DFT results

Cu4PdO8 [F-43m] was studied in hybrid DFT (HSE06), where its theoretical band gap equals 0.00 eV.

A neutral Ge-on-Sc antisite (next to 1 As, 2 Ge and 3 Te) in AsGeSc4Te2 [P2/m] (periodic cell with 32 atoms) was studied in SOGGA11, where its density of states within about 0.4 eV of the Fermi level equals 0.302 states/eV per atom.

the (001) Cu4Ti surface [Pnma] (12.8 Å thick layer) was studied in r²SCAN+rVV10, where its work function equals 4.88 eV.

An atomically thin sheet of HfSSe3Sn [Pm] (1-layer) was studied in r²SCAN+rVV10, where its electron affinity equals 6.14 eV.

A W dopant on a Ga site in NaCl-type gallium nitride (1 in every 16 substituted) was studied in r²SCAN+D3(BJ)-ATM, where its substitution energy equals 2.26 eV.

Within DFT (r2SCAN), As substituting for Te (next to 3 Ti) in a sheet of ZrTi3Te8 (1 in 24) is found to have a theoretical gap between filled and empty levels of 0.000 eV.

Within mBEEF, B2BaFe2O7 [R32] (remark: not the ground state) is found to have a largest spin moment on one atom of 4.102 μB.

Experimentally, undoped HgO (Pnma) has a band gap of 2.19 eV (photoconductivity). A Pd dopant on a Hg site in HgO (mercury(II) oxide) [P3_221] (1 in every 12 substituted) was studied in DFT (r2SCAN), where its theoretical widest gap near the Fermi level equals 0.658 eV and its theoretical gap between filled and empty levels equals 0.658 eV.

Within PBEsol+DMFT, MoTe8V2W [Pmm2] is found to have a largest lasting moment of a d shell in the paramagnet of 0.736 μB and a largest instantaneous moment of a d shell of 2.033 μB.

the (100) CoIn5 surface [I4/mcm] (6.9 Å thick layer) was studied in DFT (PBEsol), where its surface energy equals 0.67 J/m².

Within DFT (PBEsol), Ca3Ni2Sn4 [C2/m] (remark: without LO-TO splitting) is found to have a highest zone-center phonon of 236 cm⁻¹.

Within DFT (r2SCAN), Cd3SSe2 [P31m] is found to have a lattice constant a of 7.418 Å and a lattice constant c of 6.982 Å.

Ge2O12SiZn6 [P1] was studied in hybrid DFT (HSE06) (remark: doubtful), where its hole mass (harmonic mean over directions) equals 3.488 m_e.

Within MACE-MPA-0 (machine-learned potential), B3TaTi [Cmcm] is found to have a shear modulus (Hill average) of 229.9 GPa, a Young's modulus (Hill average) of 553.3 GPa, a Poisson's ratio (Hill average) of 0.204, a longitudinal speed of sound in a polycrystal of 8.315 km/s, a transverse speed of sound in a polycrystal of 5.073 km/s and an elastic Debye temperature of 781.7 K.

Within DFT (r2SCAN), a Ge dopant on a Sn site (6-fold site) in Au2NiPdSn4 [P2/m] (1 in every 16 substituted) is found to have a substitution energy of 0.45 eV.

A Sn dopant on a P site in BaO8P2Si [C2/m] (1 in every 8 substituted) was studied in PBEsol+D3(BJ), where its net spin moment of the cell equals 0.991 μB and its largest spin moment on one atom equals 0.461 μB.